At the r²SCAN level, the (1 0 1) surface of KNaGdNbO5 (space group P4/nmm) (top layer a half-occupied layer of Na, then 2 O, from the bulk band edges) shows an ionization energy of 4.14 eV. At the r²SCAN level, the (1 0 -1) surface of AgTiF6 (space group P-1) (top layer a half-occupied layer of Ag, then F, from the bulk band edges) shows an ionization energy of 8.80 eV. At the HSE level, the (1 0 1) surface of Cu2GaAlS4 (space group I-4) (top layer Cu, then S, Cu, S and Al, from the bulk band edges) shows an ionization energy of 6.04 eV. According to HSE, the (100) surface of Zn2GaO2N (space group Cmc21) (ending in ZnO over GaN, from the bulk band edges) has an ionization energy of 6.43 eV. According to HSE, the (01-120) surface of CdAl4Sb4S (space group R3m) (ending in CdS over Al4Sb4, from the bulk band edges) has an ionization energy of 5.30 eV. At the r2SCAN+U level, the (10-11) surface of TiVO3 (space group R3c) (top layer a half-occupied layer of O, then V, O and Ti, from the bulk band edges) shows an ionization energy of 3.28 eV. At the r2SCAN+U level, the (0 1 -1) surface of steedeite (NaMn2H2Si3BO11) (top layer O, then H (out of HO), O, H, O (out of HO) and SiO, from the bulk band edges) shows an ionization energy of 6.71 eV. According to HSE, the (0001) surface of Na2MgSn (space group P63/mmc) (ending in Na over MgSn, from the bulk band edges) has an ionization energy of 2.41 eV. According to r2SCAN+U, the (1 1 -1) surface of β-nickel pyrophosphate (top layer 2 O, then P, from the bulk band edges) has an ionization energy of 9.50 eV. At the r²SCAN level, the (10-10) surface of BiB2O4F (space group P32) (top layer O, then BiF (out of BiF2) and B, from the bulk band edges) shows an ionization energy of 7.71 eV. According to HSE, the (010) surface of NaCaMn2(HPO4)2(PO4) (space group C2/c) (ending in Na over half a plane of H4O4 and 2 O, from the bulk band edges) has an ionization energy of 6.36 eV. According to HSE, the (0001) surface of SrCu2GeS4 (space group P3221) (top layer a half-occupied layer of Sr, then S, from the bulk band edges) has an ionization energy of 4.31 eV. At the r2SCAN+rVV10 level, the (0 0 1) surface of Ba3Zr2Se7 (space group I4/mmm) (top layer Se, then Ba, from the bulk band edges) shows an ionization energy of 4.29 eV. At the r2SCAN+rVV10 level, the (1 0 0) surface of C14H14MnN10 (space group P21/c) (top layer N, then N, N (out of HN) and Mn, from the bulk band edges) shows an ionization energy of 6.07 eV. Experiment gives SiC (cubic, F-43m) an ionisation energy of 7 eV (photoemission threshold). At the r²SCAN level, the (10-10) surface of 6H-SiC (space group P63mc) (ending in half a plane of SiC over SiC, from the bulk band edges) shows an ionization energy of 5.85 eV. At the r²SCAN level, the (1 0 0) surface of SnB4S7 (space group Pmn21) (top layer a half-occupied layer of SnS, then BS2, from the bulk band edges) shows an ionization energy of 5.54 eV. At the r²SCAN level, the (0001) surface of BaCa2MgSi2O8 (space group P-3) (top layer a half-occupied layer of BaO2, then Si, from the bulk band edges) shows an ionization energy of 6.13 eV. At the HSE level, the (1 0 0) surface of fresnoite-type K2V3O8 (top layer K, then O and VO, from the bulk band edges) shows an ionization energy of 6.18 eV. At the HSE level, the (010) surface of SrCaYBiO6 (space group P-1) (ending in O over O and Ca, from the bulk band edges) shows an ionization energy of 7.29 eV. According to HSE, the (0 1 0) surface of aluminum oxychloride (space group Pca21) (top layer Cl, then Al, from the bulk band edges) has an ionization energy of 9.00 eV. According to HSE, the (10-10) surface of rhabdophane-type lanthanum phosphate (top layer 2 O, then LaP, from the bulk band edges) has an ionization energy of 8.37 eV. At the r²SCAN level, the (1 0 0) surface of Na3GaB4O9 (space group P21/m) (top layer Na, then 2 O, from the bulk band edges) shows an ionization energy of 5.67 eV. According to r²SCAN, the (010) surface of La2SnS5 (space group Pbam) (ending in S over La, from the bulk band edges) has an ionization energy of 4.32 eV. According to r²SCAN, the (10-11) surface of copper germanate (space group R-3) (top layer Cu, then 2 O, from the bulk band edges) has an ionization energy of 6.64 eV.